DFT results

the gas-phase ligand exchange Sc(N(CH<sub>3</sub>)<sub>2</sub>)3 + SiH<sub>2</sub>Cl<sub>2</sub> → Sc(N(CH<sub>3</sub>)<sub>2</sub>)2Cl + SiH<sub>2</sub>ClN(CH<sub>3</sub>)<sub>2</sub> was studied in ωB97X-D3(BJ), where its Sc–N bond distance (reacting bond, first reactant) equals 2.00 Å, its Mayer bond order of the reacting Sc-N bond in the first reactant equals 0.88, its Hirshfeld charge of Sc in the first reactant equals 0.68 e, its Si–Cl interatomic distance for the bond undergoing reaction in the second reactant equals 2.04 Å, its Mayer bond order in reactant 2 of the Si–Cl bond involved in the reaction equals 1.18 and its Hirshfeld charge on Si in the second reactant equals 0.35 e.
the transition state in the aqueous cleavage of the Sc-N bond of ScF2(H2O)-NHSc(OH)2(H2O) (a cluster model of ScN) by OH⁻ (3 further explicit waters, etchant at 1 mol/L, hydrolysis; at this point: Sc-N breaks and H transfer) was studied in B3LYP-D4/C-PCM, where its Sc–N distance to the leaving group equals 2.786 Å and its magnitude of the imaginary wavenumber equals 142 cm^-1.
Within B3LYP-D4/C-PCM, the intermediate in the aqueous cleavage of the Sc-N bond of Sc(OH)F(H2O)-NHSc(OH)2(H2O) (a cluster model of ScN) by H2O2 (keeping its O-O bond) (3 further explicit waters, etchant at 1 mol/L, a path on which the metal first binds the new group; at this point: with the bond whole and a new group other than water on the metal) is found to have a Sc–N distance to the leaving group of 2.197 Å.